tetragonal BeCdGe₂As₄ [I4̄]
functional: DFT (r2SCAN)
volume: 22.5 Å³/atom

tetragonal Na₃AsSe₄ [I4̄2m], constrained to the Na₃SbSe₄ lattice
functional: hybrid DFT (HSE06)
theoretical smallest direct gap: 2.572 eV

rock-salt LiBr [Fm3̄m]
functional: PET-OMAD-S (machine-learned potential)
bulk modulus: 30 GPa
experiment: bulk modulus 23.52 GPa (298 K, isothermal)

trigonal KRbSnCl₆ [P3m1]
functional: PET-MAD-S 1.6 (machine-learned potential)
remark: doubtful: the cell and its end members may not have kept one structure
energy of mixing from Rb2SnCl6 and K2SnCl6 in the P-3m1 structure: 0.279 meV/atom